Relaxed structures from a DFT study of an N dangling bond (backed by three Ga) near the interface of Al2SiO5 on GaN(0001)

They can include metastable forms and reference structures, such as a clean host or a free molecule. Learned potentials proposed many of the starting structures, and made any amorphous part.

A reaction's end (Al30Ga75H5N75O76Si15, charge +1), relaxed in r2SCAN:
276
Lattice="11.4785 0 0 -0.4415 11.47 0 0.5053 -0.5656 23.5528" pbc="T T T"
N 3.604 0.93 0.022
N 0.479 1.67 0.035
N 10.3 7.845 0.035
N 1.008 10.146 0.022
N 2.713 3.966 0.078
N 8.089 5.558 0.09
N 9.382 10.866 0.052
N 7.186 8.579 0.232
Ga 8.476 0.73 0.501
Ga 5.397 1.508 0.497
Ga 10.705 3.011 0.642
Ga 7.593 3.732 0.555
Ga 4.523 4.519 0.57
Ga 1.438 5.3 0.622
Ga 9.893 6.011 0.607
Ga 3.681 7.543 0.56
Ga 0.605 8.338 0.633
Ga 5.826 9.887 0.609
Ga 2.82 10.568 0.596
Ga 2.254 2.196 0.682
Ga 6.696 6.757 0.726
Ga 8.963 9.078 0.693
Ga -0.327 11.386 0.7
N 8.48 0.687 2.475
N 5.407 1.45 2.473
N 7.61 3.739 2.517
N 4.521 4.502 2.542
N 3.633 7.563 2.538
N 2.3 2.192 2.605
N 10.702 2.982 2.584
N 1.44 5.3 2.57
N 9.837 6.039 2.564
N 6.73 6.793 2.644
N 0.574 8.332 2.567
N 8.953 9.097 2.615
N 5.849 9.893 2.555
N 2.766 10.619 2.551
N -0.339 11.379 2.617
Ga 6.725 0.199 3.184
Ga 3.653 0.928 3.196
Ga 0.537 1.699 3.245
Ga 8.925 2.466 3.175
Ga 5.842 3.232 3.165
Ga 2.76 3.997 3.19
Ga 11.156 4.77 3.212
Ga 8.069 5.513 3.208
Ga 4.945 6.28 3.205
Ga 1.892 7.065 3.231
Ga 10.283 7.818 3.224
Ga 7.167 8.597 3.218
Ga 4.083 9.345 3.196
Ga 1.009 10.115 3.229
Ga 9.359 10.892 3.218
N 6.727 0.185 5.138
N 8.933 2.462 5.129
N 5.84 3.23 5.122
N 2.75 3.988 5.148
N 4.948 6.288 5.15
N 3.638 0.93 5.152
N 0.544 1.693 5.189
N 11.153 4.759 5.157
N 8.06 5.52 5.156
N 1.875 7.064 5.174
N 10.276 7.829 5.17
N 7.165 8.595 5.164
N 4.077 9.35 5.151
N 0.994 10.119 5.176
N 9.371 10.888 5.163
Ga 11.58 -0.092 5.826
Ga 8.492 0.688 5.795
Ga 5.397 1.455 5.783
Ga 2.317 2.208 5.808
Ga 10.695 2.977 5.786
Ga 7.605 3.731 5.772
Ga 4.514 4.505 5.779
Ga 1.441 5.272 5.795
Ga 9.83 6.038 5.782
Ga 6.716 6.798 5.773
Ga 3.645 7.568 5.807
Ga 0.561 8.342 5.827
Ga 8.934 9.099 5.797
Ga 5.836 9.868 5.795
Ga 2.758 10.619 5.822
N 8.499 0.684 7.743
N 5.383 1.457 7.73
N 10.699 2.975 7.737
N 7.603 3.728 7.723
N 4.504 4.508 7.728
N 1.44 5.275 7.743
N 9.836 6.038 7.724
N 6.706 6.795 7.722
N 3.645 7.563 7.749
N 8.935 9.093 7.748
N 5.83 9.866 7.748
N 11.571 -0.099 7.791
N 2.307 2.201 7.778
N 0.569 8.355 7.782
N 2.749 10.612 7.786
Ga 6.719 0.193 8.35
Ga 8.054 5.531 8.306
Ga 3.64 0.919 8.41
Ga 0.525 1.693 8.391
Ga 8.939 2.469 8.373
Ga 5.822 3.244 8.362
Ga 2.754 4.001 8.392
Ga 11.157 4.758 8.356
Ga 4.944 6.278 8.401
Ga 1.89 7.058 8.396
Ga 10.275 7.825 8.369
Ga 7.16 8.577 8.362
Ga 4.073 9.326 8.429
Ga 9.352 10.867 8.422
Ga 0.992 10.134 8.474
N 8.071 5.542 10.234
N 6.709 0.219 10.278
N 8.946 2.483 10.337
N 5.809 3.259 10.309
N 11.169 4.753 10.31
N 1.894 7.057 10.333
N 10.3 7.814 10.31
N 7.151 8.563 10.303
N 3.634 0.909 10.383
N 0.501 1.686 10.359
N 2.74 4 10.362
N 4.933 6.256 10.362
N 4.073 9.296 10.383
N 9.31 10.859 10.399
N 0.978 10.164 10.495
Ga 7.593 3.786 10.841
Ga 9.828 6.037 10.844
Ga 5.397 1.462 10.932
Ga 2.284 2.2 10.885
Ga 6.715 6.774 10.882
Ga 5.848 9.874 10.897
Ga 11.484 -0.069 11.049
Ga 8.44 0.707 10.964
Ga 10.697 3.002 10.967
Ga 4.498 4.502 11.043
Ga 1.437 5.299 10.955
Ga 0.575 8.319 10.955
Ga 8.91 9.025 11.011
Ga 3.641 7.523 11.117
Ga 2.815 10.585 11.116
H 9.043 8.758 12.512
O 6.066 10.277 12.617
O 2.224 2.082 12.749
O 7.558 3.816 12.691
O 9.788 5.678 12.694
O 6.827 6.403 12.672
O 8.339 1.056 12.846
O 5.443 1.801 12.798
O 0.908 8.174 12.781
O 11.076 0.359 12.914
O 11.096 3.155 12.878
O 4.149 4.154 12.917
O 1.197 5.458 12.86
O 3.566 7.095 12.904
O 3.303 10.412 12.888
Al 7.1 2.246 13.399
Al 0.604 1.774 13.508
Al 11.146 4.835 13.458
Al 8.179 5.415 13.48
Al 3.855 2.233 13.601
Al 2.151 6.667 13.796
Al 9.498 0.16 13.897
Si 6.436 10.05 14.128
O 8.129 10.074 14.143
Si 0.528 8.825 14.21
Al 6.333 7.026 14.278
Si 4.266 4.754 14.448
O 1.296 10.227 14.435
Si 2.848 10.79 14.37
O 3.448 0.885 14.643
O 8.112 6.998 14.619
O 10.482 8.861 14.584
O 5.934 8.627 14.68
O 8.767 4.444 14.836
O 5.555 5.578 14.85
Al 8.814 8.585 14.905
O 6.418 -0.283 15.147
O 7.099 2.394 15.074
O 4.065 3.245 15.141
O 2.948 5.521 15.11
O 1.169 7.559 15.11
O 0.756 1.737 15.19
O 11.216 5.245 15.245
O 9.732 0.715 15.489
O 3.506 10.265 15.844
Si 9.783 4.745 15.967
Al 0.112 6.759 16.434
Al 1.005 0.774 16.539
Al 5.535 -0.355 16.621
Si 6.64 2.439 16.562
O 8.596 8.969 16.567
O 5.27 1.532 16.844
Al 3.563 2.416 16.757
O 10.12 3.356 16.798
Al 9.49 1.531 16.936
O 9.686 6.093 16.899
O 0.707 10.534 16.883
O 1.796 3.506 16.957
Al 2.789 5.061 16.963
O 6.605 3.895 17.209
O 2.629 0.962 17.281
O 1.459 6.172 17.439
Al 2.604 10.626 17.39
O 7.769 1.605 17.491
O 11.133 8.095 17.485
Al 0.255 3.227 17.679
O 3.879 6.644 17.715
O 6.687 6.812 17.654
O 6.487 10.128 17.739
O 4.006 3.908 17.759
Si 8.077 9.715 17.844
O 11.263 1.38 17.857
Si 0.356 9.4 18.009
Al 8.399 6.668 18.077
O 1.993 9.05 18.227
O 4.159 10.819 18.203
O 9.312 -0.36 18.29
Si 5.322 6.93 18.502
Al 2.385 7.318 18.48
Al 5.566 4.1 18.589
O 8.302 8.41 18.937
O 11.294 4.118 19.096
Al 10.71 0.155 19.236
O 8.82 5.345 19.236
Al 5.396 10.126 19.215
O 11.194 10.186 19.229
Al 7.536 1.739 19.346
O 5.034 8.334 19.286
O 9.146 2.57 19.372
O 5.45 5.623 19.532
O 6.218 2.845 19.634
Si 9.752 4.103 19.633
O 7 0.113 19.917
O 2.114 6.962 20.105
Al 8.063 8.302 20.703
O 10.686 0.922 20.879
O 5.369 10.045 21.09
O 8.069 9.967 21.235
O 1.753 -0.363 21.274
O 7.682 1.934 21.319
O 1.428 2.596 21.286
O 10.114 3.795 21.254
O 2.372 4.757 21.322
O 9.399 7.434 21.295
O 6.579 7.538 21.304
O 2.959 9.07 21.35
O 4.632 2.632 21.405
O 11.63 5.981 21.387
O 0.282 8.632 21.427
Al 9.447 2.137 21.546
Si 6.265 2.941 21.501
O 6.767 4.475 21.488
Al 5.819 5.926 21.492
Si 2.575 6.367 21.514
O 4.189 6.726 21.486
Si 6.754 10.869 21.459
Al 0.459 4.253 21.569
Al 4.627 8.496 21.555
Al 0.845 1.008 21.729
Al 3.068 3.216 21.785
Si 10.887 7.319 21.828
Si 1.54 9.604 21.801
H 4.057 0.363 22.554
H 8.522 5.022 22.625
H 9.885 10.228 22.585
H 7.583 7.877 22.784
N 7.198 -0.338 23.243
N 2.363 6.537 23.342
N 9.483 1.936 23.43
N 6.339 2.697 23.402
N 11.71 4.18 23.503
N 5.514 5.726 23.516
N 4.646 8.751 23.496

A reaction's end (Al30Ga75H5N75O76Si15, charge +1), relaxed in r2SCAN:
276
Lattice="11.4785 0 0 -0.4415 11.47 0 0.5053 -0.5656 23.5528" pbc="T T T"
N 3.593 0.919 0.022
N 0.475 1.657 0.047
N 10.263 7.84 0.029
N 0.993 10.133 0.026
N 2.698 3.959 0.08
N 8.075 5.547 0.072
N 7.235 8.606 0.094
N 9.381 10.865 0.077
Ga 8.46 0.709 0.528
Ga 5.387 1.494 0.498
Ga 7.573 3.73 0.567
Ga 4.512 4.504 0.574
Ga 1.415 5.287 0.624
Ga 9.877 5.999 0.602
Ga 3.646 7.531 0.552
Ga 0.573 8.329 0.637
Ga 5.834 9.838 0.592
Ga 2.816 10.55 0.593
Ga 2.249 2.187 0.687
Ga 10.702 2.997 0.662
Ga 6.696 6.809 0.65
Ga 8.951 9.08 0.743
Ga -0.328 11.377 0.718
N 8.472 0.68 2.495
N 5.4 1.444 2.475
N 7.6 3.738 2.523
N 4.514 4.494 2.544
N 3.618 7.557 2.533
N 5.845 9.88 2.542
N 2.295 2.188 2.609
N 10.697 2.976 2.598
N 1.428 5.293 2.571
N 9.828 6.036 2.56
N 6.724 6.805 2.593
N 0.56 8.328 2.57
N 8.953 9.096 2.649
N 2.758 10.614 2.551
N -0.343 11.376 2.632
Ga 6.714 0.188 3.184
Ga 3.646 0.921 3.198
Ga 8.915 2.465 3.182
Ga 5.833 3.226 3.17
Ga 2.752 3.995 3.193
Ga 11.145 4.766 3.218
Ga 8.052 5.523 3.192
Ga 4.946 6.281 3.181
Ga 1.882 7.059 3.23
Ga 10.279 7.809 3.237
Ga 7.159 8.592 3.216
Ga 4.076 9.338 3.188
Ga 1.004 10.109 3.235
Ga 9.357 10.894 3.239
Ga 0.535 1.696 3.257
N 6.722 0.183 5.139
N 8.927 2.463 5.135
N 5.835 3.23 5.125
N 8.052 5.525 5.145
N 4.948 6.29 5.134
N 4.073 9.351 5.146
N 3.634 0.93 5.155
N 0.541 1.693 5.199
N 2.745 3.989 5.15
N 11.146 4.76 5.161
N 1.87 7.064 5.175
N 10.272 7.828 5.181
N 7.16 8.595 5.163
N 0.99 10.119 5.182
N 9.368 10.89 5.179
Ga 11.578 -0.091 5.838
Ga 8.485 0.69 5.802
Ga 5.393 1.455 5.785
Ga 2.314 2.21 5.814
Ga 10.691 2.978 5.792
Ga 7.6 3.737 5.77
Ga 4.511 4.51 5.774
Ga 1.435 5.273 5.797
Ga 9.822 6.037 5.784
Ga 6.71 6.801 5.772
Ga 3.643 7.568 5.8
Ga 0.559 8.342 5.833
Ga 8.928 9.099 5.803
Ga 5.831 9.867 5.796
Ga 2.756 10.619 5.824
N 5.382 1.463 7.732
N 10.698 2.98 7.743
N 7.602 3.735 7.723
N 4.503 4.514 7.724
N 1.438 5.28 7.745
N 9.834 6.043 7.726
N 6.705 6.802 7.722
N 3.645 7.568 7.745
N 5.827 9.873 7.749
N 11.568 -0.094 7.802
N 8.498 0.69 7.751
N 2.306 2.207 7.783
N 0.569 8.361 7.786
N 8.932 9.097 7.756
N 2.747 10.617 7.789
Ga 8.052 5.538 8.308
Ga 6.718 0.199 8.354
Ga 3.64 0.924 8.413
Ga 0.524 1.699 8.399
Ga 8.937 2.476 8.378
Ga 5.821 3.251 8.36
Ga 2.754 4.008 8.392
Ga 11.155 4.763 8.36
Ga 4.944 6.284 8.399
Ga 1.891 7.063 8.396
Ga 10.275 7.83 8.371
Ga 7.156 8.585 8.368
Ga 4.072 9.332 8.431
Ga 9.349 10.871 8.434
Ga 0.99 10.14 8.479
N 8.073 5.555 10.235
N 6.712 0.231 10.281
N 8.947 2.495 10.341
N 5.812 3.27 10.307
N 11.171 4.763 10.314
N 1.899 7.065 10.333
N 10.306 7.824 10.313
N 7.146 8.577 10.31
N 3.635 0.918 10.385
N 0.501 1.697 10.367
N 2.742 4.01 10.363
N 4.937 6.265 10.358
N 4.074 9.308 10.386
N 9.308 10.864 10.417
N 0.977 10.175 10.5
Ga 7.595 3.8 10.842
Ga 9.83 6.047 10.848
Ga 5.399 1.472 10.934
Ga 2.287 2.211 10.887
Ga 6.716 6.785 10.883
Ga 5.846 9.89 10.909
Ga 8.44 0.721 10.975
Ga 10.698 3.014 10.976
Ga 4.502 4.514 11.04
Ga 1.439 5.308 10.958
Ga 0.582 8.328 10.955
Ga 8.909 9.026 11.017
Ga 11.483 -0.058 11.06
Ga 3.647 7.533 11.114
Ga 2.814 10.596 11.117
H 9.021 8.687 12.508
O 6.02 10.339 12.627
O 7.561 3.844 12.692
O 9.793 5.697 12.699
O 6.836 6.421 12.672
O 5.444 1.824 12.796
O 2.23 2.104 12.753
O 0.953 8.194 12.778
O 11.075 0.387 12.923
O 8.34 1.095 12.853
O 11.102 3.176 12.887
O 4.16 4.178 12.915
O 1.2 5.477 12.865
O 3.587 7.104 12.901
O 3.29 10.43 12.892
Al 7.097 2.278 13.4
Al 0.612 1.795 13.511
Al 11.149 4.857 13.467
Al 8.186 5.434 13.488
Al 3.862 2.259 13.601
Al 2.163 6.691 13.787
Al 9.498 0.21 13.916
Si 6.449 10.086 14.12
O 8.14 10.111 14.069
Si 0.546 8.842 14.203
Al 6.342 7.049 14.272
Si 4.277 4.78 14.445
O 1.298 10.251 14.448
Si 2.849 10.815 14.373
O 10.494 8.869 14.539
O 3.458 0.909 14.646
O 8.121 7.022 14.623
O 5.956 8.655 14.659
O 8.774 4.461 14.844
Al 8.822 8.62 14.848
O 5.565 5.604 14.855
O 7.065 2.435 15.071
O 4.07 3.272 15.138
O 2.96 5.547 15.107
O 1.185 7.579 15.106
O 6.463 -0.273 15.184
O 0.767 1.738 15.192
O 11.212 5.275 15.256
O 9.715 0.757 15.516
O 3.515 10.29 15.847
Si 9.783 4.754 15.987
Al 0.138 6.766 16.423
Al 1.019 0.775 16.538
O 8.604 9.137 16.467
Al 5.527 -0.321 16.622
Si 6.624 2.455 16.564
Al 3.551 2.431 16.745
O 5.248 1.552 16.835
O 10.139 3.362 16.802
O 1.813 3.519 16.926
O 9.675 6.082 16.941
O 0.724 10.539 16.895
Al 9.473 1.523 17.003
Al 2.809 5.076 16.959
O 6.602 3.908 17.229
O 2.64 0.966 17.286
O 1.479 6.183 17.433
Al 2.62 10.634 17.404
O 7.72 1.584 17.483
O 11.145 8.103 17.457
Al 0.281 3.226 17.661
O 3.9 6.642 17.724
O 4.001 3.906 17.765
O 6.738 6.871 17.778
Si 8.13 9.791 17.791
O 6.528 10.091 17.801
O 11.317 1.387 17.866
Si 0.363 9.4 18.005
Al 8.43 6.593 18.175
O 2 9.058 18.245
O 4.191 10.815 18.206
O 9.335 -0.277 18.27
Al 2.401 7.322 18.492
Al 5.552 4.078 18.605
Si 5.325 6.925 18.554
O 8.548 8.438 18.827
O 11.331 4.079 19.11
Al 10.745 0.194 19.237
Al 5.412 10.095 19.235
O 11.144 10.164 19.214
O 9.193 2.497 19.254
O 8.837 5.257 19.275
O 4.964 8.323 19.32
Al 7.553 1.721 19.354
O 5.42 5.594 19.549
O 6.224 2.821 19.637
Si 9.781 4.014 19.615
H 9.125 8.569 19.604
O 7.049 0.095 19.963
O 2.034 6.936 20.094
O 10.683 0.89 20.909
O 5.323 10.047 21.1
O 10.116 3.707 21.235
O 9.373 7.49 21.207
O 1.743 -0.394 21.266
O 7.721 1.99 21.299
O 1.427 2.559 21.287
O 2.295 4.739 21.328
O 8.005 9.849 21.297
O 4.626 2.685 21.395
O 11.549 5.951 21.385
O 6.368 7.501 21.356
O 0.26 8.612 21.428
O 2.935 9.017 21.358
Si 6.271 2.947 21.495
O 6.754 4.485 21.493
Al 5.711 5.866 21.522
Si 2.494 6.353 21.512
O 4.097 6.667 21.483
Al 4.622 8.44 21.528
Si 6.733 10.818 21.479
Al 9.458 2.084 21.623
Al 0.438 4.224 21.56
Al 0.852 0.98 21.747
Al 3.047 3.215 21.787
Si 10.846 7.311 21.822
Al 7.895 8.165 21.8
Si 1.527 9.576 21.805
H 4.049 0.349 22.554
H 8.516 4.975 22.605
H 9.896 10.225 22.61
N 7.186 -0.344 23.251
N 2.312 6.523 23.347
N 6.33 2.682 23.395
N 9.471 1.916 23.479
N 11.688 4.16 23.5
N 5.481 5.71 23.525
N 4.632 8.731 23.493

A reaction's end (Al30Ga75H5N75O76Si15, charge +1), relaxed in r2SCAN:
276
Lattice="11.4785 0 0 -0.4415 11.47 0 0.5053 -0.5656 23.5528" pbc="T T T"
N 3.589 0.932 0.022
N 0.477 1.675 0.04
N 10.293 7.887 0.026
N 7.241 8.626 0.034
N 0.988 10.143 0.009
N 2.697 3.979 0.069
N 8.081 5.573 0.066
N 9.379 10.893 0.073
Ga 8.452 0.745 0.512
Ga 5.388 1.508 0.508
Ga 7.574 3.748 0.546
Ga 3.657 7.545 0.54
Ga 10.687 3.021 0.635
Ga 4.512 4.527 0.578
Ga 1.419 5.301 0.623
Ga 9.881 6.011 0.603
Ga 6.701 6.841 0.622
Ga 5.849 9.852 0.566
Ga 2.839 10.565 0.598
Ga 2.251 2.209 0.684
Ga 0.601 8.331 0.653
Ga 8.931 9.108 0.725
Ga -0.34 11.403 0.717
N 8.474 0.698 2.483
N 5.399 1.455 2.479
N 7.602 3.752 2.508
N 4.513 4.509 2.543
N 3.621 7.57 2.524
N 5.849 9.89 2.525
N 2.759 10.625 2.544
N 2.296 2.202 2.604
N 10.695 2.991 2.578
N 1.431 5.306 2.568
N 9.833 6.054 2.551
N 6.727 6.822 2.572
N 0.567 8.342 2.57
N 8.953 9.11 2.631
N -0.34 11.387 2.624
Ga 6.717 0.196 3.175
Ga 3.647 0.935 3.198
Ga 0.533 1.713 3.248
Ga 8.915 2.48 3.174
Ga 5.837 3.24 3.164
Ga 2.755 4.007 3.194
Ga 11.147 4.777 3.211
Ga 8.05 5.537 3.178
Ga 4.952 6.296 3.173
Ga 1.89 7.069 3.232
Ga 10.278 7.826 3.231
Ga 7.159 8.602 3.208
Ga 4.084 9.347 3.181
Ga 1.007 10.124 3.237
Ga 9.354 10.908 3.229
N 6.724 0.188 5.131
N 8.929 2.471 5.126
N 5.837 3.237 5.119
N 2.746 3.995 5.148
N 8.054 5.532 5.132
N 4.951 6.297 5.127
N 4.075 9.356 5.138
N 3.634 0.936 5.151
N 0.542 1.701 5.189
N 11.148 4.766 5.152
N 1.873 7.069 5.172
N 10.274 7.835 5.171
N 7.162 8.6 5.154
N 0.992 10.126 5.178
N 9.37 10.896 5.168
Ga 11.578 -0.084 5.831
Ga 8.487 0.696 5.794
Ga 5.395 1.461 5.779
Ga 2.315 2.215 5.812
Ga 10.691 2.984 5.787
Ga 7.602 3.744 5.765
Ga 4.514 4.516 5.772
Ga 1.436 5.277 5.796
Ga 9.822 6.043 5.777
Ga 6.713 6.805 5.769
Ga 3.648 7.573 5.798
Ga 0.561 8.346 5.83
Ga 8.93 9.104 5.798
Ga 5.833 9.872 5.792
Ga 2.76 10.624 5.821
N 8.5 0.689 7.742
N 5.384 1.464 7.725
N 10.7 2.98 7.735
N 7.603 3.736 7.717
N 4.505 4.514 7.723
N 1.439 5.278 7.742
N 9.834 6.041 7.718
N 6.707 6.799 7.717
N 3.647 7.566 7.742
N 8.934 9.094 7.749
N 5.828 9.87 7.743
N 11.57 -0.095 7.793
N 2.308 2.206 7.779
N 0.571 8.359 7.78
N 2.75 10.616 7.783
Ga 6.719 0.198 8.344
Ga 8.054 5.536 8.31
Ga 3.643 0.923 8.412
Ga 0.526 1.698 8.394
Ga 8.938 2.477 8.372
Ga 5.824 3.251 8.362
Ga 2.755 4.006 8.394
Ga 11.155 4.762 8.36
Ga 4.946 6.282 8.402
Ga 1.893 7.06 8.396
Ga 10.278 7.825 8.369
Ga 7.157 8.581 8.363
Ga 4.072 9.329 8.431
Ga 9.352 10.868 8.426
Ga 0.993 10.139 8.474
N 8.076 5.547 10.236
N 6.713 0.224 10.268
N 8.949 2.489 10.333
N 5.814 3.264 10.31
N 11.169 4.754 10.311
N 1.9 7.053 10.331
N 10.312 7.811 10.308
N 7.145 8.567 10.304
N 3.64 0.911 10.383
N 0.504 1.69 10.359
N 2.742 4.002 10.365
N 4.939 6.258 10.36
N 4.07 9.298 10.386
N 9.311 10.853 10.407
N 0.981 10.168 10.489
Ga 5.405 1.464 10.936
Ga 2.289 2.201 10.888
Ga 7.598 3.792 10.851
Ga 9.832 6.037 10.859
Ga 6.718 6.775 10.891
Ga 5.846 9.882 10.897
Ga 11.489 -0.068 11.047
Ga 8.442 0.712 10.958
Ga 10.7 3.003 10.975
Ga 4.501 4.506 11.048
Ga 1.434 5.298 10.961
Ga 0.586 8.321 10.954
Ga 8.911 9.013 11.008
Ga 3.644 7.52 11.121
Ga 2.815 10.589 11.121
H 9.015 8.637 12.488
O 5.979 10.345 12.611
O 7.57 3.822 12.702
O 9.79 5.667 12.708
O 6.831 6.392 12.677
O 8.349 1.077 12.83
O 5.452 1.807 12.8
O 2.237 2.074 12.753
O 0.98 8.198 12.77
O 11.093 0.361 12.907
O 11.103 3.15 12.884
O 4.156 4.155 12.921
O 1.183 5.456 12.867
O 3.577 7.067 12.902
O 3.26 10.427 12.902
Al 7.111 2.251 13.405
Al 0.615 1.771 13.513
Al 11.139 4.824 13.488
Al 8.186 5.417 13.506
Al 3.866 2.229 13.604
Al 2.154 6.656 13.792
Al 9.506 0.172 13.877
O 8.13 10.088 14.005
Si 6.441 10.074 14.092
Si 0.549 8.818 14.2
Al 6.343 7.033 14.278
Si 2.858 10.792 14.401
Si 4.274 4.758 14.452
O 10.488 8.875 14.48
O 1.32 10.201 14.522
O 8.121 7.016 14.617
O 5.943 8.642 14.628
O 3.465 0.891 14.67
Al 8.823 8.618 14.826
O 8.752 4.457 14.881
O 5.555 5.592 14.859
O 7.12 2.385 15.079
O 4.091 3.242 15.14
O 2.943 5.501 15.113
O 1.149 7.526 15.092
O 6.465 -0.287 15.158
O 0.786 1.731 15.19
O 11.193 5.223 15.275
O 9.74 0.738 15.462
O 3.542 10.27 15.868
Si 9.758 4.733 16.034
Al 0.096 6.723 16.424
O 8.618 9.201 16.408
Al 5.61 -0.39 16.648
Al 1.067 0.855 16.583
Si 6.685 2.431 16.572
Al 3.66 2.379 16.738
O 5.322 1.509 16.851
O 10.101 3.349 16.879
Al 9.499 1.376 16.992
O 1.745 3.507 16.998
Al 2.764 5.025 16.965
O 9.691 6.087 16.966
O 0.697 10.618 16.976
O 6.617 3.883 17.221
O 2.695 0.975 17.306
O 1.455 6.172 17.442
O 11.139 8.123 17.394
Al 2.657 10.643 17.416
O 7.79 1.6 17.525
Al 11.701 3.246 17.748
O 4.007 3.878 17.741
O 3.884 6.617 17.726
O 6.7 6.791 17.73
O 6.529 10.123 17.746
Si 8.139 9.685 17.812
O 11.313 1.382 17.919
Si 0.373 9.386 17.963
O 9.389 -0.311 18.215
Al 8.421 6.731 18.217
O 1.999 9.048 18.208
O 4.209 10.802 18.231
Si 5.321 6.906 18.535
Al 2.403 7.309 18.469
Al 5.562 4.081 18.587
O 8.443 8.442 18.82
Al 10.743 0.126 19.248
O 11.3 4.106 19.207
Al 5.46 10.079 19.221
O 8.808 5.32 19.29
O 4.977 8.313 19.305
O 11.17 10.05 19.291
Al 7.529 1.722 19.37
O 9.147 2.542 19.471
O 6.2 2.817 19.639
O 5.398 5.582 19.554
Si 9.731 4.093 19.685
O 7.088 0.071 19.93
O 2.036 7.006 20.095
H 11.31 9.22 20.452
O 10.684 0.878 20.894
O 5.364 10.045 21.092
O 1.73 -0.356 21.246
O 9.374 7.394 21.244
O 7.643 1.922 21.348
O 1.413 2.583 21.281
O 10.09 3.807 21.31
O 2.314 4.746 21.286
O 6.37 7.502 21.337
O 0.177 8.742 21.337
O 2.952 9.064 21.334
O 8.055 9.906 21.34
O 4.604 2.625 21.407
O 11.664 6.022 21.409
Al 9.418 2.129 21.531
Si 6.239 2.927 21.512
Al 0.44 4.243 21.531
O 6.73 4.463 21.495
Al 5.708 5.867 21.497
Si 2.485 6.359 21.496
O 4.09 6.685 21.474
Al 4.65 8.441 21.504
Si 6.759 10.848 21.478
Al 0.827 1.016 21.748
Al 7.914 8.191 21.696
Al 3.044 3.221 21.779
Si 1.597 9.66 21.834
Si 10.819 7.286 21.85
H 4.068 0.381 22.554
H 8.539 5.002 22.599
H 9.857 10.269 22.607
N 7.178 -0.328 23.26
N 2.322 6.536 23.339
N 9.468 1.94 23.424
N 6.315 2.7 23.413
N 11.698 4.188 23.486
N 5.485 5.724 23.511
N 4.634 8.744 23.477
